* Cd₃Se₃Te₂Zn₂ in R3m, No. 160, pressure: 2 GPa: r²SCAN electronic density of states near the Fermi level (within about 0.2 eV) 0.212 states/eV per atom
* Cd₆Mg₂S₅Se₃ in P3m1, No. 156: PET-OMat-S (machine-learned potential) VRH shear modulus G 17.10 GPa, Hill-averaged Young's modulus 46.02 GPa, elastic modulus C11 74.09 GPa, elastic modulus C12 41.74 GPa, elastic modulus C13 33.46 GPa, elastic modulus C33 82.50 GPa
* Na2SiS3 in Cmc21: r²SCAN formation enthalpy -1.18 eV per atom
* Al₁₀Cu₂NbTaTi₂ in I4/mmm, No. 139: HISS calculated band gap E_g 0.00 eV
* AlSCl in R3m, +1.6% uniaxial strain along [11-20], other dimensions held: DD-r2SCANH calculated band gap E_g 6.01 eV
* TaRuPt4 in F-43m: HSE06 (remark: without LO-TO splitting) ω_max(Γ) 313 1/cm
* Np2Pt2In in P4/mbm: LDA (remark: not the ground state) net magnetization 1.42 μB/atom
* BiO₆PPb in P312, No. 149: SevenNet-0 (machine-learned potential) (remark: without LO-TO splitting) ω_max(Γ) 672 1/cm
* Hf3Ta3Si4 in Amm2, -1% uniaxial strain along [100]: r²SCAN lattice parameter along the a axis 3.605 Å, lattice parameter b 9.618 Å, lattice parameter c 9.566 Å, volumetric mass density 11.92 g/cc, mean NN distance 2.550 Å, smallest first-neighbour distance of tantalum 2.608 Å
* W2Co3PtNi2 in Pmm2, -1.5% uniaxial strain along [001]: PET-OMat-S (machine-learned potential) energy difference ΔE with respect to the unstrained lattice 2.173 meV atom⁻¹, longitudinal stress in uniaxial tension (+) or compression (−) -3.871 GPa
* AsHgIn in C2/m, No. 12, +2.4% uniaxial deformation along [001], cell otherwise fixed: MGGAC electronic density of states near the Fermi level (within about 0.2 eV) 0.319 states/eV per atom
* HfN₆Y₅ in C2/m, No. 12: PBEsol formation enthalpy -1.89 eV per atom